DFT results

gaseous WCl5(C2H4), name: pentachloro(ethylene)tungsten
functional: ωB97X-D3(BJ)
energy of zero-point vibrations: 1.687 eV